First-principles data

With DFT-r2SCAN, we obtain for melt-quenched amorphous silicon zirconium oxynitride (Si₀.₈₉Zr₀.₁₁O₀.₈₉₈N₀.₇₃₅) (remark: a learned potential made the glass) a low-frequency dielectric constant of 7.751.

Calculations on melt-quenched amorphous silicon magnesium barium aluminum oxynitride (Si₀.₆₂Mg₀.₁₇Ba₀.₁₁Al₀.₁O₁.₂₁₅N₀.₃₀₄) with r²SCAN+rVV10 (remark: a learned potential made the glass; this method failed its lab check; its conductivities tend to be low) yield a κ_AF(100 K) of 0.408 W/m·K, a κ_AF(150 K) of 0.591 W/m·K, a κ_AF(200 K) of 0.720 W/m·K, a κ_AF(250 K) of 0.812 W/m·K, a κ_AF(400 K) of 0.970 W/m·K and a κ_AF(500 K) of 1.02 W/m·K.

Calculations on melt-quenched amorphous silicon boron oxynitride (Si₀.₉B₀.₁O₀.₆₅₃N₀.₈₆₅) with r²SCAN+rVV10 (remark: a learned potential made the glass) yield a longitudinal wave velocity of 8.79 km s⁻¹ and a transverse sound velocity of 5.06 km s⁻¹.

With r²SCAN+rVV10, we obtain for melt-quenched amorphous Te₀.₆₃Sb₀.₂₄Si₀.₁₃ (remark: a learned potential made the glass) a mass per unit volume of 5.261 g/cm^3, an elastic modulus of 18.905 GPa, an average coordination number of 2.600, an average bond distance of 2.745 Å and an energy of formation from the elements of 0.004 eV/atom.